double perovskite Sr2CaWO6 in P21/c, La(Ca) by r²SCAN with HSE06 band edges (remark: further charges may be stable) => photoluminescence linewidth at 300 K for recombination of a valence-band hole with the defect in charge state 0 0.64 eV
hafnium chromium carbide Hf2Cr2C3 in C2/m, (100) face, terminated by a half layer of C, with Hf beneath by DFT (r2SCAN) => tensile surface stress τ averaged over in-plane directions -0.7 N/m
Ag2Te3S in Cc, (13-2) surface, ending in TeS2 over Ag4Te5 by r²SCAN+rVV10 => E_vac − E_F 5.20 eV
Ba2La(CO3)3F in P21/m, (013) face, F-terminated, with 4 O beneath, from the bulk band edges by hybrid DFT (HSE06) => EA 0.57 eV
barium manganese arsenide BaMn2As2 in I4/mmm, (103) face, Mn-terminated, with As beneath, from the bulk band edges by hybrid DFT (HSE06) => valence band maximum below the vacuum level 3.98 eV
Mg2TeSe in I-42d by r²SCAN+rVV10 with HSE06 band edges => Fermi-level limit for hole doping measured upward from the top of the valence band 0.36 eV, n-type doping limit below the CBM -0.41 eV
barium aluminum sulfide Ba3Al2S6 in C2/c, (11-1) face, BaS-terminated, with S beneath, from the bulk band edges by hybrid DFT (HSE06) => valence band maximum below the vacuum level 5.53 eV
m-ZrO2, (Mg(Zr) + v(O)) complex by DFT (r2SCAN) (remark: the host may rearrange around Mg_Zr–v_O(+2)) => E(2+/0) - E_VBM 0.28 eV
C5H9LiO2 in P21/c by r²SCAN+rVV10 => repeat distance per layer in the bulk 14.08 Å, min. interlayer contact length 2.37 Å
BaSn2S4 in Pnma, (100) surface, ending in S over 2 Sn, from the bulk band edges by hybrid DFT (HSE06) => valence band maximum below the vacuum level 5.71 eV
Zn3GaAlSe6 in R3, Li on Zn's site by DD-RSH-CAM (remark: further charges may be stable) => E(+/0) - E_VBM 0.01 eV, E_CBM - E(+/0) 3.12 eV, E(0/-) - E_VBM 0.80 eV, E_CBM - E(0/-) 2.33 eV
barium strontium niobium oxide Ba3SrNb2O9 in P-3m1, (01-11) face, BaO-terminated, with Ba beneath, from the bulk band edges by DFT (r2SCAN) => EA 0.34 eV